trigonal sodium lithium rhenium iodide (NaLiReI6) in P312 by r2SCAN+rVV10 (remark: not the ground state) -> net spin moment 0.33 μB/atom